DFT results

formula	symmetry	system	functional	remark	result	experiment
MgZnO2	P4/mmm	+0.5% uniaxial strain along [110]	PET-OMAD-S (machine-learned potential)	-	cell volume per atom 9.6 Å³/atom	-
intermetallic Ir2CuZn	#99	-	vdW-DF2	-	average DOS within approximately ±0.2 eV of the Fermi level 0.897 states/eV per atom; Fermi velocity averaged over the Fermi surface 3.132 10⁵ m/s; G_Hill 59.51 GPa; VRH-averaged elastic modulus E 156.4 GPa; single-crystal elastic constant C11 270.6 GPa; single-crystal elastic constant C12 83.69 GPa	-
Pt	#225	+3% uniaxial strain along [001]	WC	-	theoretical band-gap energy 0.00 eV	unstrained Pt (Fm-3m): band gap 0 eV (a metal, no gap)
CaZnSi2N4	I-4	-	GGA-PBEsol	-	orientationally averaged refractive index in the long-wavelength limit 2.321; Δn (ne − no) -0.048	-
KLuSe2	P-3m1	-2% biaxial strain in the (10-10) plane	r²SCAN	-	c-axis length 7.651 Å; density 5.633 g cm⁻³; avg. NN distance rNN 2.923 Å; shortest center-to-vertex distance in the K coordination polyhedron 3.264 Å; distance from K to its farthest first-shell neighbor 3.269 Å; strain perpendicular to the (10-10) plane 1.140 %	-
Ta2W3CN4	#156	-	GGA-PBEsol	without LO-TO splitting	highest phonon wavenumber at q = 0 (without LO–TO splitting) 686 1/cm	-
intermetallic La3In2Ga	#164	-1.5% uniaxial strain along [11-20]	r²SCAN	-	minimum optical phonon frequency ω_min at the Γ point (imaginary modes negative) 58.35 1/cm	-
palladium phosphide Pd2P	#225	-	PET-OMat-S (machine-learned potential)	-	G_Hill 23.62 GPa; VRH-averaged elastic modulus E 67.39 GPa; single-crystal elastic constant C11 167.3 GPa; single-crystal elastic constant C12 145.4 GPa; single-crystal elastic constant C44 39.28 GPa; νH 0.426	-
intermetallic Au2CdZn	#123	-	SOGGA	-	average DOS within approximately ±0.2 eV of the Fermi level 0.236 states/eV per atom	-
SnSi11	P-4m2	-	TPSS	-	orientationally averaged effective hole mass (harmonic average) 0.232 m_0	-
tin mercury sulfide SnHgS2	#166	-	HSE	doubtful: it relaxed to a cell whose proportions differ from the given one's by over 8%	theoretical band-gap energy 0.53 eV	-
Ga3AlAs2Sb2	#25	on the lattice of Ga3AlP2Sb2	evGW@r²SCAN	-	theoretical band-gap energy 1.12 eV	-
calcium tin nitride CaSnN2	#122	-	GGA-PBEsol	-	cell volume per atom 15.6 Å³/atom	-
defect chalcopyrite CdAl2Se4	-	-	LAK	-	enthalpy of formation -0.96 eV per atom	-
Hg2CdSeTe2	Cm	on the lattice of Hg2ZnSeTe2	HSEsol	-	theoretical lowest direct bandgap 0.346 eV	-
barium strontium calcium selenide BaSr2CaSe4	#65	-1.5% biaxial strain in the (010) plane	HSE	-	theoretical lowest direct bandgap 2.858 eV	-
NaKSe	P4/nmm	-	GGA-PBEsol	-	minimum optical phonon frequency ω_min at the Γ point (imaginary modes negative) -67.53 1/cm; ⟨ε∞⟩ 4.202; orientationally averaged refractive index in the long-wavelength limit 2.050	-
Hg4SSe2Te	#25	-	r²SCAN	-	cell volume per atom 30.0 Å³/atom	-
CaTlSbBr2Cl4	#5	+1.5% uniaxial strain along [001]	MACE-MPA-0 (machine-learned potential)	-	elastic strain energy 0.251 meV/atom; uniaxial stress (tension positive) 0.149 GPa	-
FrBiN2	Fd-3m	-	rMS-RPBEl	-	cell volume per atom 29.2 Å³/atom	-
barium gold oxide BaAuO4	#2	on the lattice of BaCuO4	LAK	-	theoretical lowest direct bandgap 1.063 eV	-
potassium sodium mercury fluoride KNaHgF6	#149	-	r²SCAN+SOC	-	cell volume per atom 17.8 Å³/atom	-
ScSbO4	#65	-	HSE06+BSE	-	BSE refractive index at 589 nm 2.058	-
intermetallic Pd5Pb	#155	-	SCAN+rVV10	-	average DOS within approximately ±0.2 eV of the Fermi level 0.675 states/eV per atom	-